Calculated properties

## TaNbMo2 [No. 10]
WC results
volume: 16 Å3/atom

## cinnabar-type CdTe [P3121]
bond-order (force field) results
θ_D from elastic constants: 152.5 K
observed: CdTe (zincblende, F-43m): Debye temperature = 160 K (calorimetric, low-temperature limit)

## BaSrTi2O6 (BST50) [No. 225], -1.2% isotropic strain within the (110) plane
rigid-ion Morse (force field) results
volume: 12 Å3/atom

## Mn3Al [Fm-3m]
PET-OMat-S (machine-learned potential) results
remark: not the ground state
G_H: 83.33 GPa
E_VRH: 205.6 GPa
C11: 198.1 GPa
C12: 94.06 GPa
C44: 114.3 GPa
polycrystalline Poisson's ratio ν (Hill average): 0.234

## MoMnP2 [No. 164]
DFT-PBE results
heat of formation: -0.6 eV/atom

## BiAlO3 [No. 140]
HSE06@PBE results
computed smallest valence-to-conduction band gap at the same k-point: 2.768 eV

## Ga5AlN6 [No. 8]
HSE06@PBE results
computed smallest valence-to-conduction band gap at the same k-point: 3.310 eV

## MgPbS2 [No. 123]
PET-OMat-S (machine-learned potential) results
lowest q = 0 optical phonon frequency ν_opt (minus sign if imaginary): -93.29 cm⁻¹